## W3Ir (space group Pm-3n)
PET-OMAD-S (machine-learned potential) results
arithmetic mean of the Voigt and Reuss shear moduli: 112.8 GPa
E_VRH: 302.8 GPa
elastic constant C11: 582.2 GPa
elastic constant C12: 186.7 GPa
elastic constant C44: 76.07 GPa
VRH Poisson's ratio: 0.342

## SnYLa5SiC2 (space group Immm, no. 71)
PET-MAD-S 1.6 (machine-learned potential) results
arithmetic mean of the Voigt and Reuss shear moduli: 45.05 GPa
E_VRH: 111.3 GPa
highest Gamma-point phonon wavenumber of the calculated cell: 461.7 1/cm
VRH Poisson's ratio: 0.235
polycrystalline longitudinal sound velocity: 4.664 km s⁻¹
polycrystalline shear wave velocity: 2.744 km s⁻¹

## CoIn2SnBi (space group P3m1)
PET-OMat-S (machine-learned potential) results
arithmetic mean of the Voigt and Reuss shear moduli: 10.75 GPa
E_VRH: 29.82 GPa
elastic constant C11: 56.06 GPa
elastic constant C12: 34.86 GPa
elastic constant C13: 40.50 GPa
elastic constant C33: 50.00 GPa

## PbNaH (space group P2_1/m, no. 11)
AM05 results
arithmetic mean of the Voigt and Reuss shear moduli: 8.19 GPa
E_VRH: 20.93 GPa
VRH Poisson's ratio: 0.277
polycrystalline longitudinal sound velocity: 2.179 km s⁻¹
polycrystalline shear wave velocity: 1.210 km s⁻¹
elastic-constant Debye temperature T_D: 141.3 K

## LaGe2NbO8 (space group I-4m2, no. 119)
DFT-PBEsol results
arithmetic mean of the Voigt and Reuss shear moduli: 61.60 GPa
E_VRH: 165.2 GPa
elastic constant C11: 300.5 GPa
elastic constant C12: 58.58 GPa
elastic constant C13: 119.0 GPa

## PbB2S3F2 (space group P31m, no. 157)
rVV10 results
arithmetic mean of the Voigt and Reuss shear moduli: 23.02 GPa
E_VRH: 57.31 GPa
elastic constant C11: 110.5 GPa
elastic constant C12: 23.95 GPa
elastic constant C13: 14.55 GPa
elastic constant C33: 44.33 GPa

## Hg5S4Te (space group I-4, no. 82)
DFT-PBEsol results
arithmetic mean of the Voigt and Reuss shear moduli: 15.04 GPa
E_VRH: 41.35 GPa
elastic constant C11: 71.10 GPa
elastic constant C12: 43.87 GPa
elastic constant C13: 49.69 GPa
elastic constant C33: 66.87 GPa

## Ta2Y4LaO12 (space group Cm, no. 8)
DFT-PBEsol results
arithmetic mean of the Voigt and Reuss shear moduli: 68.34 GPa
E_VRH: 179.3 GPa
highest Gamma-point phonon wavenumber of the calculated cell: 750.7 1/cm
enthalpy of mixing ΔH_mix from the C2/m end members La5Ta2O12 and Y5Ta2O12: 15.07 meV atom⁻¹
VRH Poisson's ratio: 0.312
polycrystalline longitudinal sound velocity: 6.086 km s⁻¹

## HgCd5SSe5 (space group R3, no. 146)
Stillinger-Weber (force field) results
arithmetic mean of the Voigt and Reuss shear moduli: 30.36 GPa
E_VRH: 76.81 GPa
elastic constant C11: 96.74 GPa
elastic constant C12: 35.42 GPa
elastic constant C13: 31.18 GPa
elastic constant C33: 101.1 GPa

## ZrMn2CdO6 (space group R3, no. 146)
MACE-MPA-0 (machine-learned potential) results
arithmetic mean of the Voigt and Reuss shear moduli: 49.01 GPa
E_VRH: 132.0 GPa
elastic constant C11: 245.7 GPa
elastic constant C12: 125.5 GPa
elastic constant C13: 91.33 GPa
elastic constant C33: 198.0 GPa

## IrLaGe (space group P4/nmm, no. 129)
PET-OMat-S (machine-learned potential) results
arithmetic mean of the Voigt and Reuss shear moduli: 42.58 GPa
E_VRH: 104.8 GPa
elastic constant C11: 174.6 GPa
elastic constant C12: 61.03 GPa
elastic constant C13: 30.23 GPa
elastic constant C33: 67.78 GPa

## Hg4Te3S (space group P-43m, no. 215)
Stillinger-Weber (force field) results
arithmetic mean of the Voigt and Reuss shear moduli: 15.90 GPa
E_VRH: 42.90 GPa
highest Gamma-point phonon wavenumber of the calculated cell: 321.1 1/cm
enthalpy of mixing ΔH_mix from the F-43m end members HgTe and HgS: 15.33 meV atom⁻¹
VRH Poisson's ratio: 0.349
polycrystalline longitudinal sound velocity: 2.916 km s⁻¹

## Lu4S4TeSe (space group C2/m, no. 12)
PET-MAD-S 1.6 (machine-learned potential) results
arithmetic mean of the Voigt and Reuss shear moduli: 30.65 GPa
E_VRH: 77.18 GPa
VRH Poisson's ratio: 0.259
polycrystalline longitudinal sound velocity: 3.833 km s⁻¹
polycrystalline shear wave velocity: 2.185 km s⁻¹
elastic-constant Debye temperature T_D: 241.7 K

## WRuCu2 (space group Ama2)
DFT-PBEsol results
arithmetic mean of the Voigt and Reuss shear moduli: 82.45 GPa
E_VRH: 222.7 GPa
VRH Poisson's ratio: 0.351
polycrystalline longitudinal sound velocity: 5.218 km s⁻¹
polycrystalline shear wave velocity: 2.502 km s⁻¹
elastic-constant Debye temperature T_D: 356.4 K

## Ni5Fe4 (space group I4/mmm, no. 139)
MACE-MPA-0 (machine-learned potential) results
arithmetic mean of the Voigt and Reuss shear moduli: 77.72 GPa
E_VRH: 203.9 GPa
elastic constant C11: 302.0 GPa
elastic constant C12: 85.08 GPa
elastic constant C13: 154.6 GPa
elastic constant C33: 235.3 GPa

## SrLiP (space group Cmcm, no. 63)
PET-OMAD-S (machine-learned potential) results
arithmetic mean of the Voigt and Reuss shear moduli: 35.28 GPa
E_VRH: 83.78 GPa
highest Gamma-point phonon wavenumber of the calculated cell: 415.5 1/cm
VRH Poisson's ratio: 0.188
polycrystalline longitudinal sound velocity: 5.330 km s⁻¹
polycrystalline shear wave velocity: 3.305 km s⁻¹

## InGa2B2As5 (space group Imm2)
PET-MAD-S 1.6 (machine-learned potential) results
arithmetic mean of the Voigt and Reuss shear moduli: 54.59 GPa
E_VRH: 134.0 GPa
highest Gamma-point phonon wavenumber of the calculated cell: 582.1 1/cm
enthalpy of mixing ΔH_mix from the Imm2 end members InGa4As5 and InB4As5: 70.68 meV atom⁻¹
VRH Poisson's ratio: 0.227
calculated Vickers hardness (empirical relation): 8.242 GPa

## K2SnHfTe4 (space group P2/m)
DFT-PBEsol results
arithmetic mean of the Voigt and Reuss shear moduli: 18.44 GPa
E_VRH: 45.86 GPa
highest Gamma-point phonon wavenumber of the calculated cell: 149.6 1/cm
VRH Poisson's ratio: 0.243
polycrystalline longitudinal sound velocity: 3.134 km s⁻¹
polycrystalline shear wave velocity: 1.825 km s⁻¹

## AuSi2P3 (space group Imm2, no. 44)
MACE-MPA-0 (machine-learned potential) results
arithmetic mean of the Voigt and Reuss shear moduli: 27.74 GPa
E_VRH: 75.37 GPa
VRH Poisson's ratio: 0.358
polycrystalline longitudinal sound velocity: 5.041 km s⁻¹
polycrystalline shear wave velocity: 2.368 km s⁻¹
elastic-constant Debye temperature T_D: 295.6 K

## Ga3InSbAs3 (space group Pm, no. 6)
PET-OMat-S (machine-learned potential) results
arithmetic mean of the Voigt and Reuss shear moduli: 28.49 GPa
E_VRH: 71.65 GPa
VRH Poisson's ratio: 0.257
calculated Vickers hardness (empirical relation): 4.303 GPa
polycrystalline longitudinal sound velocity: 4.101 km s⁻¹
polycrystalline shear wave velocity: 2.345 km s⁻¹

## MgHg4SeTe4 (space group R3m)
DFT-PBEsol results
arithmetic mean of the Voigt and Reuss shear moduli: 13.35 GPa
E_VRH: 36.20 GPa
elastic constant C11: 64.39 GPa
elastic constant C12: 33.64 GPa
elastic constant C13: 28.64 GPa
elastic constant C33: 66.91 GPa

## MoCs2OF5 (space group I4mm, no. 107)
DFT-PBEsol results
arithmetic mean of the Voigt and Reuss shear moduli: 5.52 GPa
E_VRH: 14.71 GPa
elastic constant C11: 23.09 GPa
elastic constant C12: 11.10 GPa
elastic constant C13: 10.79 GPa
elastic constant C33: 20.48 GPa

## HfSiC2 (space group P3m1)
PET-OMAD-S+D3(BJ) (machine-learned potential) results
arithmetic mean of the Voigt and Reuss shear moduli: 58.10 GPa
E_VRH: 157.1 GPa
elastic constant C11: 289.2 GPa
elastic constant C12: 117.8 GPa
elastic constant C13: 133.6 GPa
elastic constant C33: 246.7 GPa

## Pt8Pd3Au (space group C2/m)
MACE-MPA-0 (machine-learned potential) results
arithmetic mean of the Voigt and Reuss shear moduli: 52.79 GPa
E_VRH: 146.2 GPa
highest Gamma-point phonon wavenumber of the calculated cell: 198.5 1/cm
enthalpy of mixing ΔH_mix from the I4/mmm end members Pt2Pd and Pt2Au: -1.187 meV atom⁻¹
VRH Poisson's ratio: 0.385
polycrystalline longitudinal sound velocity: 3.933 km s⁻¹